| Crystal | Space group | Theory | E$_{form}$ [eV per atom] |
|---|---|---|---|
| GaCu | Pm$\bar{3}$m, No. 221 | GGA-PBEsol | -0.01 |
| InBNSb | R3m, No. 160 | GGA-PBEsol | 0.08 |
| Ta$_2$Si$_4$C$_3$Ge$_3$ | P3m1, No. 156 | optB88-vdW | 0.17 |
| Al$_9$Ni$_6$GdLu$_2$ | P6/mmm, No. 191 | PBE+U | -0.64 |